According to r2SCAN+D3(BJ), ScZr4In (No. 12) has a density of states within about 0.4 eV of the Fermi energy of 1.048 states/eV per atom.
At the HSE06 level, a neutral Sc vacancy (next to 4 In and 8 Sc) in Sc6InGa (P4/mmm) (32-atom cell, from the pure elements) (remark: doubtful: it includes the strain energy of another functional's geometry) shows a defect formation energy of 1.22 eV.
At the HSEsol level, Ta4Cu3 (P6/mmm) shows a computed band-gap energy of 0.00 eV.
At the PET-MAD-S 1.6 (machine-learned potential) level, Sr4Ca6PdIr3 (No. 1) shows an incompressibility of 32 GPa.
According to HSE06, the (100) surface of MgZr2Sn (No. 139) (8.6 Å thick layer) (remark: doubtful: it includes the strain energy of another functional's geometry) has a surface energy γ of 1.40 J m⁻².
At the r2SCAN+D3(BJ) level, the (001) surface of magnesium titanate (No. 2) (10.1 Å thick layer) shows a surface energy γ of 0.85 J m⁻².
At the HSE12 level, a Zr_Y center (6-fold site) in MgY2O4 (No. 74) (1 of 8 replaced) (remark: doubtful) shows a total magnetic moment per cell of 0.250 μB and a largest local magnetic moment (spin contribution) of 0.107 μB.
At the r2SCAN level, the (010) surface of ScTaCo2Bi2 (No. 31) (8.6 Å thick layer) (remark: doubtful: the gap is so narrow that the bands may be crossed or inverted) shows a computed min. direct gap of 0.204 eV.